- O diffusion along the Σ5 (210)[001] symmetric tilt grain boundary in fcc Ir: DFT (PBEsol) (remark: the same calculation in r2SCAN missed its lab check) segregation energy referenced to the solute's lowest-energy site in bulk Ir (negative values favor segregation) -1.55 eV
- interfacial diffusion of Ag at the Ir(111)/α-quartz SiO2(0001) coincidence interface with O termination, coincidence-site match of 13:4 surface cells, θ = 13.9°, SiO2 strain -0.4%, -0.4%: DFT (PBEsol) (remark: the same calculation in r2SCAN missed its lab check; an idealized interface) segregation energy referenced to the solute's lowest-energy site in bulk Ir (negative values favor segregation) -1.64 eV